Calculated properties

crystal & space group & system & method & remark & surface formation energy [J/m^2] \\
\hline
MoB$_2$O$_6$(010) surface & P2/c, no. 13 & - & r2SCAN+U+rVV10 & - & 0.32 \\
spinel CuZr$_2$S$_4$(310) surface & - & - & r²SCAN & - & 0.79 \\
Hf$_3$Co$_2$CuInSb$_2$(051) surface & Imm2, no. 44 & ISPIN = 1 & r²SCAN & may be polar & 1.91 \\
titanium molybdenum boride TiMoB$_3$ & Cmcm, no. 63 & (010)-oriented surface & r²SCAN & - & 3.28 \\
Sr$_8$Zn$_4$Ta$_3$SbO$_{20}$F$_4$(2$\bar{1}$0) surface & P1, no. 1 & - & r2SCAN+rVV10 & - & 1.19 \\
Fe-Ga compound Fe$_6$Ga$_5$ & C2/m, no. 12 & (111)-oriented surface & r²SCAN & - & 1.64 \\
LuBi$_2$Cu$_3$O$_3$Se$_3$(201) surface & Pmmn, no. 59 & - & r²SCAN & may be polar & 0.68 \\
LaY2Pt9 & R-3m & (01-12) surface & r²SCAN & - & 1.57 \\
Ba-Pt-Ag-Zn compound Ba$_2$Pt$_2$AgZn & P$\bar{4}$m2, no. 115 & (001)-oriented surface & r²SCAN & - & 0.32 \\
vanadium telluride V$_7$Te$_{10}$ & P$\bar{1}$, no. 2 & (1$\bar{1}$0)-oriented surface & r2SCAN+rVV10 & - & 0.66 \\
gallium hafnium nitride GaHf$_3$N$_2$ & P6$_3$/mmc, no. 194 & (10$\bar{1}$0)-oriented surface & r²SCAN & - & 1.71 \\
Cu$_2$GaBTe$_4$(102) surface & I$\bar{4}$2m, no. 121 & - & r2SCAN+rVV10 & - & 0.47 \\
Sr$_2$PtBON(001) surface & P4/nmm, no. 129 & - & r2SCAN+rVV10 & - & 0.82 \\
radium actinium sulfide RaAcS$_2$ & I4$_1$/amd, no. 141 & (001)-oriented surface & r²SCAN & - & 0.52 \\
Cs2TiTe3 & Cmcm & (310) surface & r2SCAN+rVV10 & perhaps lowered by a distortion & 0.28 \\
Ca-Sm-Pt compound Ca$_2$Sm$_3$Pt$_3$ & P6$_3$/mcm, no. 193 & (0001)-oriented surface & r²SCAN & - & 0.74 \\
cesium lead mercury bromide Cs$_8$Pb$_7$HgBr$_{24}$ & P$\bar{1}$, no. 2 & (101)-oriented surface & r2SCAN+rVV10 & - & 0.23 \\
Pd-Sn compound Pd$_4$Sn & R$\bar{3}$m, no. 166 & (10$\bar{1}$1)-oriented surface & r²SCAN & - & 1.38 \\
Ti2PtBN & R-3m & (0001) surface & r²SCAN & - & 1.18 \\
La$_3$BN(010) surface & Pnma, no. 62 & - & r²SCAN & - & 0.63 \\
V3O7 & C2 & (001) surface & r²SCAN & - & 0.28 \\
Li7GaNb2O10 & P-1 & (1-10) surface & r²SCAN & - & 0.94 \\
CaY$_3$CuAu$_3$Si$_4$(30$\bar{3}$1) surface & P$\bar{6}$m2, no. 187 & - & r²SCAN & - & 1.25 \\
vanadium rhenium carbide VRe$_3$C$_2$ & P6$_3$/mmc, no. 194 & (10$\bar{1}$2)-oriented surface & PBEsol & - & 3.52 \\